{"formula": "Sr₂OsO₆", "sg": "P-3", "case": "neutral Sr vacancy, 27-atom cell, μ_i = μ_i(pure element)", "xc": "r2SCAN", "formation energy [eV]": 7.8}
{"formula": "SrCaGe", "sg": "P31m", "case": "Zr-for-Sr substitution, 1 of 9 replaced", "xc": "PBEsol", "net spin moment of the cell [μB]": 1.926, "largest spin moment on one atom [μB]": 0.644}
{"formula": "Ti₂RhSi₂", "sg": "P4/mbm", "case": "Ge-for-Si substitution, 1 of 12 replaced", "xc": "r2SCAN+SOC", "density of states within about 0.4 eV of the Fermi level [states/eV per atom]": 0.508}
{"formula": "Co5CuGa4", "sg": "P4/mmm", "case": "(110) surface, 8.0 Å film", "xc": "PBEsol", "mean distance to the nearest neighbour [Å]": 2.404, "distance between the film's outermost nuclei [Å]": 6.512, "shortest distance between two atoms [Å]": 2.351}
{"formula": "Pb5S3Se2", "sg": "C2/m", "case": "Br substituting for S (site 1 of 2), 1 in 9", "xc": "HSE06", "computed widest gap near the Fermi level [eV]": 0.843, "computed gap between filled and empty levels [eV]": 0.000}
{"formula": "chalcopyrite CuInS2", "sg": "I-42d", "case": "Ni substituting for In, 1 in 10", "xc": "r2SCAN", "lattice constant a [Å]": 5.485, "lattice constant c [Å]": 11.05, "mean distance from the doped site to its 4 nearest neighbours [Å]": 2.261, "change in volume per atom [%]": -2.064}
{"formula": "magnesium selenide (MgSe)", "sg": "R3m", "xc": "r2SCAN", "lattice constant a [Å]": 4.216, "lattice constant c [Å]": 30.75}
{"formula": "wolframite-type GaTaO4", "sg": "P2/c", "case": "Sr substituting for Ta, 1 in 4", "xc": "PBEsol", "net spin moment of the cell [μB]": 3, "largest spin moment on one atom [μB]": 0.461}
{"formula": "MgZr₃Rh₄", "sg": "R-3m", "xc": "PBEsol", "density of states within about 0.4 eV of the Fermi level [states/eV per atom]": 0.776}
{"formula": "MgLuAlO₄(11-20) surface", "sg": "R3m", "case": "thickness t = 5.0 Å", "xc": "HISS", "electron affinity [eV]": 1.5}
{"formula": "rock-salt niobium carbide", "xc": "vdW-DF3-opt2", "density of states within about 0.4 eV of the Fermi level [states/eV per atom]": 0.374}
{"formula": "CdZn7S6Se2", "sg": "Cm", "case": "As substituting for S (site 1 of 6), 1 in 12", "xc": "r2SCAN+D4", "remark": "doubtful", "net spin moment of the cell [μB]": 0.333, "largest spin moment on one atom [μB]": 0.109}
{"formula": "ordered Ge₀.₃₇₅Sn₀.₅Si₀.₁₂₅", "sg": "I-42m", "xc": "r2SCAN", "density [g/cm³]": 5.278, "mean distance to the nearest neighbour [Å]": 2.626, "lattice constant a [Å]": 6.098, "lattice constant c [Å]": 12.20, "mean distance from Si to its 4 nearest neighbours [Å]": 2.612, "mean distance from Sn to its 4 nearest neighbours [Å]": 2.641}
{"formula": "HCoO2", "sg": "R-3m", "xc": "PBEsol", "formation energy [eV/atom]": -1.1}
{"formula": "TiRuSi", "sg": "Pnma", "xc": "PBEsol", "remark": "doubtful: the average over energy may be far from the value at the Fermi level itself, and can even change the other way", "density of states within about 0.4 eV of the Fermi level [states/eV per atom]": 0.597}
{"formula": "ordered ZrSb₀.₅P₀.₅", "sg": "P6₃/mmc", "case": "Hf-for-Zr substitution, 1 of 16 replaced", "xc": "AM05", "remark": "doubtful: it includes the strain energy of another functional's geometry", "substitution energy [eV]": 0.3}